Simulation summary

3C-silicon carbide, interstitial Ca diffusion, doubly positive by CCSD(T) embedded in RPA+ (remark: The region's orbitals weren't clearly set apart from the rest in both structures, so the two regions may not be alike; this method missed its lab check) -> three-dimensional diffusion barrier 1.35 eV